crystal & symmetry & system & method & remark & result \\
\hline
bare Ru(0001) slab & - & surface Ru atom (bonded to 9 Ru, and to Al and C of the adsorbate; 0.1 Å above the adsorbate-free surface's top heavy atom; one of 2 alike) beside intact adsorbed AlMe2(OiPr), surface concentration Γ = 0.99 nm⁻² & RPBE ΔSCF on r2SCAN+rVV10 geometries & its lab check passed, but had no case like this; at best metastable, as a reacted form is lower & BE(Ru 3d5/2) relative to the Fermi edge with single-line experimental calibration 279.70 eV; Ru 3d5/2 binding energy shift relative to the substrate peak -0.30 eV \\
gaseous YH2(OH) & - & name: dihydrido(hydroxo)yttrium & ωB97M-V//ωB97X-D3(BJ) & - & ΔE for cation relaxation from the neutral equilibrium structure to a rearranged structure -2.13 eV; E(anion//anion) − E(anion//neutral) -0.23 eV \\
bare wurtzite ZnO(10-10) surface & - & surface Zn atom (bonded to 4 O; 0.8 Å below the surface's top heavy atom; one of 8 alike) & r2SCAN ΔSCF on r2SCAN+rVV10 geometries & - & Zn 2p3/2 binding energy shift relative to the substrate peak -0.35 eV; initial-state Zn 2p3/2 chemical shift referenced to the substrate signal -0.46 eV; Zn 2p3/2 XPS shift due to final-state effects, measured from the substrate's own peak 0.11 eV \\
gaseous RhCp(thf)⁻ & - & quartet, in loosely held pieces, anion of: (cyclopentadienyl)(tetrahydrofuran)rhodium & PBE0-D3(BJ)//ωB97X-D3(BJ) & a ground state's spin is unsure & doublet–quartet electronic energy gap (ED − EQ) 0.22 eV \\
amorphous In-Ga-Zn oxide (In:Ga:Zn = 1:1:2) & - & Zn atom (with a share of the trapped electrons; neighbours O at 1.94, 2.02 and 2.17 Å; nearest metal In at 2.63 Å; 2.33 Å from the defect) at interstitial H (charge -1; as a hydroxyl; nearest metals Zn at 2.3 Å, Zn at 2.4 Å, In at 2.5 Å, Zn at 2.8 Å and Zn at 3.1 Å) & LAK ΔSCF on r2SCAN geometries & not checked against measurements; a learned potential made the glass; metals trap two of the electrons, and in HSE06 such forms are almost never as stable as charge +1; without the cell's charged background, about 0.2 eV higher per unit of positive charge & XPS chemical shift ΔEb of the Zn 2p level relative to its mean in the defect-free film 0.02 eV \\
isolated neutral H–W atom pair & - & lowest unrestricted SCF solution located & scalar-relativistic r2SCAN & - & ⟨S²⟩ value at R = 0.7 Å 8.75; ⟨S²⟩ value at R = 0.8 Å 8.75; ⟨S²⟩ value at R = 0.9 Å 8.75; ⟨S²⟩ value at R = 1 Å 8.76; ⟨S²⟩ value at R = 1.1 Å 8.76; ⟨S²⟩ value at R = 1.2 Å 8.76 \\
Si(111), with one H on each top Si atom & - & etch step (*Si)3SiBr + Br(g) → (*Si)2SiBr2 + *Si• (Br• breaking the Si-Si back bond), 1.15 nm² cell & r2SCAN+rVV10 & its electronic state is in doubt; the etchant has already bound at the start; the saddle may be that of another motion & ZPE correction to the activation energy (from the start of the reaction path) -0.04 eV \\
cleavage of the Si(SiH3)–SiH3 bond in gas-phase Si(SiH3)2 & - & - & r2SCAN-D4//ωB97X-D3(BJ) & not checked against measurements & bond cleavage energy at 0 K 2.54 eV \\
α-cristobalite SiO2(101) with 4.9 single silanols per nm² & - & O atom (in Cl2H2MoO2; bonded to H and Mo; one of 2 alike) of the adsorbed product of the step O-MoCl3(OH)* + H2O → O-MoCl2(OH)2* + HCl (earlier: MoCl5 binds at O-H and loses Cl as HCl, then H2O replaces the grafted group's Cl with OH, releasing HCl), coverage 0.61 per nm² & r2SCAN on r2SCAN+rVV10 geometries & the product may have lower forms & net Bader charge of the oxygen atom in the ground state -1.08 e; final-state partial charge on O from Bader analysis, including the charge of the core hole -0.74 e; Bader electrons gained by the adsorbate upon core-hole creation (overestimates the charge transfer) 0.19; range of initial-state O 1s core-level shifts among like atoms (max − min) 0.16 eV \\
the reaction TaI5(g) + 14 AlH(CH3)2(g) → Al3Ta(s) + 15/2 Al(CH3)3(g) + 2 Al(CH3)2I(g) + 3/2 Al(CH3)I2(g) + 7 H2(g) & - & - & RPBE//rev-vdW-DF2 & this method missed its lab check, putting depositions too far uphill & ΔE_rxn (electronic) -8.88 eV; Gibbs free energy of reaction at 200 °C and 1 bar partial pressure of each gas -9.14 eV; Gibbs free energy of reaction at 300 °C and 1 bar partial pressure of each gas -9.25 eV; Gibbs free energy of reaction at 400 °C and 1 bar partial pressure of each gas -9.36 eV \\
interstitial hydrogen in an m-ZrO2(010) stack contacted on both sides by TiN(001) electrodes, with an O excess of 5.5 nm⁻² & - & interface #1, 2.0 Å from the electrode's outermost atomic layer, 9.2×10¹³/cm² & DFT-r2SCAN & one site in one model; not checked against measurements & E_f(EF,electrode) relative to molecular H2 0.07 eV \\
Ti & P63/mmc & nitrogen atoms inserted at random interstitial positions, 12.0 for every 100 atomic sites of the perfect crystal & DFT-PBEsol & - & density of states at the Fermi level 0.77 states/(eV atom) \\